DFT results

SiH₃Cl* dissociation to SiH₃* + Cl* on the (111) face of Si-terminated CoSi₂ carrying 1.8 PF₃ per nm², surface cell area 1.12 nm² by harmonic transition-state theory on RPBE//rev-vdW-DF2 → log10 of the reverse rate constant in s⁻¹ at 300 °C, per site at unit coverages 1.2, common logarithm of the reaction probability per surface collision from the gas phase at 300 °C, layer blocking not included -12.9
N₂H₄* dissociation into NH₂NH* + H* on the Ir(111) surface at an acac coverage of 3.1 nm⁻², 1.61 nm² cell, acac: acetylacetonate by harmonic transition-state theory on rev-vdW-DF2 (remark: this method missed its lab check on clean surfaces' barriers; the layer rearranges into a lower form than its reference; the layer rearranges into a higher form than its reference, and a lower one may exist; the layer has a lower arrangement that the search missed; the barrier may be too high, as the path starts above the reactants' lowest state; the search may have missed a lower arrangement of the layer) → log10 of the reverse rate constant in s⁻¹ at 300 °C, per site at unit coverages 8.9
reaction TiCpCl2* → TiCl2* + (Cp)* on Si/Ti-terminated Ti5Si3(0001) by harmonic transition-state theory on r2SCAN+rVV10//rev-vdW-DF2 (remark: the same calculation in rev-vdW-DF2 missed its lab check on barriers; run without spin, with rev-vdW-DF2's change with spin added; the program warned about an electronic state) → log10 of the reverse rate constant in s⁻¹ at 300 °C, per site at unit coverages 9.0
the reaction CH3CH2CH2CH3* → CH3CH2CH2CH2* + H* on Rh(100) by harmonic transition-state theory on RPBE//rev-vdW-DF2 → log10 of the reverse rate constant in s⁻¹ at 300 °C, per site at unit coverages 9.0, common logarithm of the reaction probability per molecule striking the surface from the gas at 300 °C -11.5
reaction Ru(cymene)(chd)* → Ru(cyclo[C(CH(CH3)2)CHCHC(CH2)CHCH])(chd)* + H* on Ru(0001), chd: 1,3-cyclohexadiene, cymene: p-cymene by harmonic transition-state theory on optB88-vdW//rev-vdW-DF2 (remark: the same calculation in rev-vdW-DF2 missed its lab check on barriers; an adsorbate's ring lies on the surface, and has nearly left its metal) → log10 of the reverse rate constant in s⁻¹ at 300 °C, per site at unit coverages -13.3
H₂O* + F* → HF* + OH* step on the (001) facet of the η2 phase of CuAl with Al/Cu termination, Miller indices referred to axes b < c < a by harmonic transition-state theory on rev-vdW-DF2 (remark: this method missed its lab check on barriers) → log10 of the reverse rate constant in s⁻¹ at 300 °C, per site at unit coverages 11.6
reaction Al(Me-amd)Cl2* → AlCl2* + Me-amd* on Al/Cu-terminated θ-CuAl2(101), Me-amd: N,N'-dimethylacetamidinate by harmonic transition-state theory on r2SCAN+rVV10//rev-vdW-DF2 (remark: the same calculation in rev-vdW-DF2 missed its lab check on barriers; a lower minimum than the products' lies just after the saddle) → log10 of the reverse rate constant in s⁻¹ at 300 °C, per site at unit coverages 13.1
BBr₂* → BBr* + Br* on Mo(110) by harmonic transition-state theory on optB88-vdW//rev-vdW-DF2 (remark: the same calculation in rev-vdW-DF2 missed its lab check on barriers; no saddle, as the path falls straight to the products; a reactant or product has no intact minimum) → log10 of the reverse rate constant in s⁻¹ at 300 °C, per site at unit coverages 0.7
I transfer from adsorbed SiI₄ to the Ni/Si-terminated NiSi(010) surface (unit cell with b < a < c) to give SiI₃* and I* by harmonic transition-state theory on RPBE//rev-vdW-DF2 (remark: an adsorbate has partly split; it probably has a faster way to split; an earlier saddle may be higher; a reactant or product has no intact minimum) → log10 of the reverse rate constant in s⁻¹ at 300 °C, per site at unit coverages 9.4
reaction Al(CH3)* → Al* + CH3* on Al/Rh-terminated RhAl(110) precovered with 5.9 Al(CH3) per nm², surface cell area 1.01 nm² by harmonic transition-state theory on rev-vdW-DF2 (remark: this method missed its lab check on clean surfaces' barriers; the layer rearranges into a higher form than its reference, and a lower one may exist; the barrier may be too high, as the path starts above the reactants' lowest state; the saddle has no imaginary mode on a rigid slab) → log10 of the reverse rate constant in s⁻¹ at 300 °C, per site at unit coverages 11.0
reaction Si3H8* → SiH3SiHSiH3* + H* on Si-terminated MnP-type RhSi(011) (axes b < a < c) precovered with 4.4 PF3 per nm², surface cell area 1.58 nm² by harmonic transition-state theory on RPBE//rev-vdW-DF2 (remark: an adsorbed state may be short-lived) → log10 of the reverse rate constant in s⁻¹ at 300 °C, per site at unit coverages 10.9
dissociation of adsorbed CoH(PF₃)₄ into adsorbed Co(PF₃)₄ and H on Co/Si-terminated CoSi(100) with 5.1 preadsorbed P atoms per nm², surface cell area 1.56 nm² by harmonic transition-state theory on optB88-vdW//rev-vdW-DF2 (remark: the same calculation in rev-vdW-DF2 missed its lab check on clean surfaces' barriers; the surface itself rearranges) → log10 of the reverse rate constant in s⁻¹ at 300 °C, per site at unit coverages 9.6
reaction Ru(tmm)(CO)3* → Ru(CH2C(CH)CH2)(CO)3* + H* on Al/Ru-terminated RuAl(110), tmm: trimethylenemethane by harmonic transition-state theory on rev-vdW-DF2 (remark: this method missed its lab check on barriers; a ligand is bound by another atom than usual) → log10 of the reverse rate constant in s⁻¹ at 300 °C, per site at unit coverages -2.1
reaction Mo(NH2)Cp2* + H* → Mo(NH2)(Cp)* + CpH* on Mo/N-terminated β-Mo2N(001) by harmonic transition-state theory on RPBE//rev-vdW-DF2 (remark: only an estimate, as no saddle converged) → log10 of the reverse rate constant in s⁻¹ at 300 °C, per site at unit coverages -9.8
Al(acac)(CH₃)₂ → Al(acac)(CH₃) + CH₃, all adsorbed on Cu(111), acac: acetylacetonate by harmonic transition-state theory on RPBE//rev-vdW-DF2 → log10 of the reverse rate constant in s⁻¹ at 300 °C, per site at unit coverages 5.3, common logarithm of the reaction probability per molecule striking the surface from the gas at 300 °C -19.5
reaction Hf(CH3)2Cp2* → Hf(cyclo[CCHCHCHCH])(CH3)2(Cp)* + H* on Hf/N-terminated HfN(100) by harmonic transition-state theory on RPBE//rev-vdW-DF2 (remark: the saddle has no imaginary mode on a rigid slab) → log10 of the reverse rate constant in s⁻¹ at 300 °C, per site at unit coverages -0.8, common logarithm of the reaction probability per molecule striking the surface from the gas at 300 °C -15.5